Task: estimate the HSE06 result for the Co interstitial in rhombohedral Pb2ZrTiO6 in R3m (remark: further charges may be stable).
Answer: zero-phonon line for hole capture in charge state +1 2.47 eV, lattice reorganization energy λ (h⁺ capture, initial q = +1) 1.40 eV, average phonon energy for hole capture in charge state +1 52 meV, classical barrier ΔEb for non-radiative hole capture in the +1 charge state 0.20 eV, peak emission energy Eem for hole capture at charge +1 (if radiative) 1.07 eV and FWHM at 300 K of the luminescence from hole capture by a centre of charge +1 0.73 eV

Q: What does r2SCAN+rVV10 give for monoclinic Y6GaTe5 (010) in C2/m (Te termination above Te and 2 Y)?
A: The outward shift δz of outer Te atoms with respect to mid-slab is 0.06 Å.

Q: What does r2SCAN+U+rVV10 give for trigonal Ti3SBr7 in P3m1?
A: The calculated band-gap energy is 1.2 eV.

Task: estimate the r2SCAN with HSE06 band edges result for Li at the Zn position in chalcopyrite ZnSiAs2 in I-42d.
Answer: (0/-1) charge transition level above the VBM 0.03 eV and (0/-1) charge transition level below the CBM 1.74 eV

Q: What does HSE06 give for Si on In's site next to a vacancy of In in zinc-blende InP in F-43m (remark: Si_In–v_In can rearrange into a lower defect; another spin is within 0.1 eV)?
A: The total spin moment for q = 0 is 2 μB.

Q: What does r²SCAN give for YZnPO in R-3m?
A: The formation energy per atom is -2.1 eV atom⁻¹.

Q: What does r²SCAN give for tetragonal Pt5GaP (100) in P4/mmm (a half layer of Pt2Ga termination above Pt3P)?
A: The surface energy per unit area is 1.7 J m⁻².

Task: estimate the r2SCAN+rVV10 result for a neutral As vacancy in monoclinic Rb3BAs2 in C2/c (As-rich conditions).
Answer: energy of formation 3.7 eV

Task: estimate the r²SCAN result for the (10-10) surface of low-temperature phase MnBi in P63/mmc (ending in Bi over 2 Mn).
Answer: outward shift δz of outer Bi atoms with respect to mid-slab -0.01 Å

Task: estimate the HSE06 result for rhombohedral CdS (01-12) in R3m (a half layer of Cd termination above S and S, from the bulk band edges).
Answer: E_vac − E_VBM 6.8 eV
When CdS (P63mc) is measured, the ionisation energy is 7.21 eV.

Q: What does r2SCAN+U give for the (110) surface of Mn2SiO4 in Pnma (ending in 2 O over SiO)?
A: The surface energy per unit area is 1.3 J m⁻².

Task: estimate the HSE06 result for the (001) surface of BeGeSb2 in I-42d (ending in half a plane of Sb over BeGe, from the bulk band edges).
Answer: electron affinity χ 4.1 eV

Task: estimate the r2SCAN with HSE06 band edges result for a Te-on-Ga antisite defect in trigonal BiGaTeO6 in P312 (remark: further charges may be stable).
Answer: (+3/+1) charge transition level above the VBM 1.69 eV and (+3/+1) charge transition level below the CBM 1.89 eV

Task: estimate the r²SCAN result for dilute B at the Ge position in orthorhombic Ta2Ge in Pnma.
Answer: heat of solution ΔH_sol at the solubility limit 1.05 eV and misfit volume ΔV -8.6 Å³ per solute atom

Task: estimate the r2SCAN with HSE06 band edges result for Sb vacancy in half-Heusler ScPdSb in F-43m (in the growth that favours it most) (remark: further charges may be stable).
Answer: midgap formation energy 3.02 eV

Task: estimate the r2SCAN with HSE06 band edges result for a Rb vacancy in triclinic RbH2I3O9 in P1 (Wyckoff site 1a, x = 0, y = 0, z = 0) (remark: further charges may be stable).
Answer: zero-phonon transition energy for electron capture by the q = 0 defect 3.79 eV, relaxation energy E_rel (electron capture, initial charge 0) 1.66 eV, avg. phonon energy (e⁻ capture at q = 0) 86 meV, classical barrier height Eb for radiationless electron capture at defect charge 0 0.69 eV, emission peak energy for radiative electron capture in charge state 0 2.13 eV and emission linewidth at 300 K for electron capture by the 0 charge state 0.92 eV